Computed values

When Sn2HfGeO8 [Cmmm] is calculated with GGA-PBEsol, the speed of sound (shear waves, polycrystal) is 3.689 km s⁻¹ and the ΘD (elastic) is 542.2 K.
We ran r2SCAN meta-GGA on GaNiPtLi [F-43m] (remark: without LO-TO splitting) and found that its maximum zone-center phonon frequency (no LO-TO splitting) is 461 cm⁻¹.